{"formula": "pristine Ir(111)", "case": "surface Ir atom (bonded to 9 Ir, and to C and Si of the adsorbate; 0.4 Å above the adsorbate-free surface's top heavy atom; one of 2 alike) beside reacted SiMe3(NHSiMe3) (split into C4H13NSi2 (on Ir) and 2 × CH3 (on Ir)), 0.98 nm⁻² coverage", "xc": "PBEsol ΔSCF on r²SCAN+rVV10 geometries", "remark": "its lab check passed, but had no case like this; other products may be lower", "Ir 4f7/2 XPS peak position on a Fermi-referenced binding-energy scale calibrated with one measured line [eV]": 60.64, "Ir 4f7/2 BE shift from the substrate signal [eV]": -0.16}